| Compound | Space group | Method | D(EF) [per eV per atom] |
|---|---|---|---|
| Y3Zn2Al9 | Immm | r2SCAN | 0.27 |
| CaNi4C | P6/mmm | r2SCAN | 0.60 |
| TaNb6Mo2 | C2/m | r2SCAN | 1.03 |
| Ca1 Ir1 Pd1 Si2 | I-4m2 | r2SCAN | 0.54 |
| ScV6Sn6 | P6/mmm | r2SCAN | 0.30 |
| Cu1 Ga2 Ir4 Mn1 | P4/mmm | r2SCAN | 0.44 |
| Ag1 Au4 In1 | Cmmm | r2SCAN | 0.29 |
| Pd1 Pt2 Ti1 | P4/mmm | r2SCAN | 0.22 |
| Li3 Pa1 Se6 U2 | C2/m | r2SCAN | 0.41 |
| Al2 Ni2 Si1 | Pmmn | r2SCAN | 0.30 |
| orthorhombic arsenic | - | r²SCAN+rVV10 | 0.005 |
| FePt4Zn3 | Pmma | r2SCAN | 0.32 |
| Au2 Ca1 Mg1 Sb2 | Pm | r2SCAN | 0.054 |
| Cd3 O4 Tl1 | Pmn21 | r2SCAN | 0.24 |
| Cu2 S4 Sb1 Zn1 | I-42m | r2SCAN | 0.41 |
| Co1 Ir1 Ru1 | Cmcm | r2SCAN | 1.05 |
| Mg1 Ru5 Ti4 | P4/mmm | r2SCAN | 0.43 |
| P2 Rh8 Y1 | C2/m | r2SCAN | 0.67 |
| Au3 Ca5 | P63/mcm | r2SCAN | 0.60 |
| terbium monoarsenide (TbAs) | Fm-3m | r2SCAN | 0.083 |
| Sr8P5Se | I-4 | r²SCAN+rVV10 | 0.59 |
| La2 Rh3 Si1 | R-3m | r2SCAN | 0.46 |
| Al1 Pd1 Pt1 Sc1 | F-43m | r2SCAN | 0.44 |
| Al3 Pd2 Sr1 | Cmcm | r2SCAN | 0.41 |
| Ca1 Ga5 Ni2 | Immm | r2SCAN | 0.26 |
| As2 Eu1 Zr1 | R-3m | r2SCAN | 0.45 |
| SrPtAl | P213 | r2SCAN | 0.41 |
| Co3 Ir1 | Imm2 | r2SCAN | 0.88 |
| As3 P2 S1 Y6 | C2/m | r2SCAN | 0.16 |
| As1 La6 P2 Se3 | C2/m | r²SCAN+rVV10 | 0.39 |
| Ga3Al2 | P-1 | r2SCAN | 0.36 |
| Ge4 Zr5 | P63/mcm | r2SCAN | 0.42 |